Q: What does a mean-field microkinetic model on optB88-vdW//rev-vdW-DF2 (worse than guessing on published processes) give for thermal ALD of Ru on Ru(0001) from Ru3(CO)12, then NH3, then H2 (doses: 10 Pa for 2 s then 100 Pa for 10 s then 100 Pa for 10 s, with 5 s purges) (remark: this model missed its lab check; the model has no sink for the precursor's carbon, so any that stays limits growth; unlimited, CVD-like growth from an endless supply of gas)?
A: The net number of Ru atoms deposited per unit area per cycle at 400 °C is 140000 atoms/nm².